First-principles data

Formula; Space group; System; Theory; Result
double perovskite CuSr2TeO6; -; -; PBE+D3; net moment 0.1 μB per atom
trigonal FeLi2P2S6; P312; +1.5% (0001) biaxial strain, out-of-plane dimension fixed; PBEsol+U; largest spin moment on one atom 3.683 μB